Relaxed structures from a DFT study of the gas-phase ligand exchange Sc(CH3)Br2 + Al(CH3)3 → Sc(CH3)2Br + Al(CH3)2Br

They can include metastable forms and fragments. Learned potentials proposed many of the starting structures.

The reactants' complex (1 Al, 2 Br, 4 C, 12 H and 1 Sc atoms, singlet), relaxed in ωB97X-D3(BJ):
20
pbc="F F F"
Sc 0.871 -1.759 0.773
Br 1.338 -1.962 3.159
Br 1.426 -3.627 -0.695
C 1.782 0.11 -0.013
H 1.985 1.109 -0.43
H 2.296 0.116 0.972
H 2.324 -0.586 -0.689
Al -0.278 0.563 -0.245
C -0.614 0.636 -2.17
H -0.075 1.468 -2.655
H -0.296 -0.293 -2.676
H -1.685 0.777 -2.4
C -0.683 1.989 1.031
H -0.146 2.924 0.793
H -0.4 1.708 2.061
H -1.758 2.237 1.049
C -1.253 -1.182 0.468
H -1.336 -1.433 1.548
H -2.201 -0.672 0.236
H -1.297 -2.125 -0.117

An intermediate (1 Al, 2 Br, 4 C, 12 H and 1 Sc atoms, singlet), relaxed in ωB97X-D3(BJ):
20
pbc="F F F"
Sc -0.789 -1.138 1.379
Br -1.109 -1.281 3.804
Br 1.418 -1.909 0.352
C -2.419 -1.973 0.283
H -2.433 -3.065 0.465
H -2.31 -1.817 -0.805
H -3.401 -1.575 0.595
Al 1.077 0.453 -0.417
C 2.618 1.428 0.268
H 2.719 1.321 1.361
H 2.548 2.508 0.048
H 3.558 1.068 -0.182
C -0.596 1.011 0.686
H -0.484 2.039 0.305
H -1.628 0.734 0.375
H -0.579 1.143 1.79
C 0.536 0.288 -2.283
H -0.332 -0.383 -2.4
H 0.254 1.265 -2.715
H 1.348 -0.119 -2.909
